Simulation summary

At the DFT-PBEsol level, CsBiF$_{4}$ (No. 166) (under +1.5% shear between [0001] and [1$\bar{1}$00]) shows a strain energy E$_{s}$ of 0.300 meV per atom and a shear stress τ of 0.286 GPa.

At the DFT-PBE level, 3C-SiC (remark: doubtful: it includes the strain energy of another functional's geometry) shows an energy per atom referenced to the R3m structure of -0.21 meV per atom.

At the DFT-PBEsol level, ordered ZnSe$_{0.25}$Te$_{0.75}$ (No. 25) shows a ρ of 5.668 g cm⁻³, a mean nearest-neighbor separation of 2.539 Å, a cell parameter a of 4.222 Å, a length of lattice vector b of 8.448 Å, a lattice parameter c of 5.941 Å and an average of the 4 shortest interatomic distances from the Zn site of 2.583 Å.

At the DFT-PBE level, CaHfAg$_{2}$Sn$_{4}$ (No. 123) (-1% axial strain in the [110] direction) shows an electronic DOS in a window of about ±0.2 eV centered on the Fermi energy of 0.416 states/eV per atom, a strain energy E$_{s}$ of 0.655 meV per atom and a σ (uniaxial, tension positive) of -0.869 GPa.

According to DFT-PBEsol, Nb$_{2}$MnCo$_{3}$ (No. 194) has a mean atomic volume of 12.3 Å³ per atom.

At the SCAN level, PtNiGe2 (P21/m) (+0.5% biaxial strain in the (001) plane) shows a mean atomic volume of 14.6 Å³ per atom.

According to optB88-vdW, hexagonal Ni$_{2}$In (No. 194) (remark: doubtful) has an electronic DOS in a window of about ±0.2 eV centered on the Fermi energy of 0.641 states/eV per atom.

At the DFT-PBE level, HfZrGe$_{2}$O$_{8}$ (No. 82) ((001) in-plane biaxial strain of +0.8%) (remark: doubtful) shows a directional harmonic mean hole mass ⟨1/m$_{h}$*⟩⁻¹ of 4.457 m₀.

At the DFT-PBE level, GeSi2N4 (P21/m) (+0.8% biaxial strain in the (001) plane) shows a mean atomic volume of 11.5 Å³ per atom.

At the DFT-PBE level, TaWGe (No. 156) shows a ρ$_{0λ}$ within the basal plane of 14.20 10⁻¹⁶ Ω m² and a product of resistivity and electron mean free path along the c direction of 12.73 10⁻¹⁶ Ω m².

According to MACE-MPA-0 (machine-learned potential), SrMgH$_{4}$ (No. 123) has a formation energy per atom of -0.32 eV atom⁻¹.

At the DFT-PBEsol level, defect chalcopyrite HgAl$_{2}$Se$_{4}$ ((110) in-plane biaxial strain of +3%) shows a lowest Γ-point phonon frequency excluding acoustic modes (imaginary reported as negative) of 46.70 cm^-1.